Crystal  Symmetry  Case  Method  Density of states within about 0.4 eV of the Fermi energy [states/eV per atom]
Hf2Mo3Cr  R-3m  neutral antisite Cr on the Mo sublattice, 24 atoms per supercell  r2SCAN  0.600